First-principles data

| Crystal | Symmetry | Case | Theory | Remark | Result |
|---|---|---|---|---|---|
| (010) TaNb2Mo3 surface | Amm2, No. 38 | film thickness 6.4 Å | r²SCAN+SOC | doubtful: it includes the strain energy of another functional's geometry | surface energy γ 3.31 J/m² |
| Ba2Au4AgGa3 | P-4m2, No. 115 | germanium at the gallium position (4-fold site), substitution level 1/12 | optB88-vdW | - | DOS within ~0.4 eV of EF 0.487 states/eV per atom |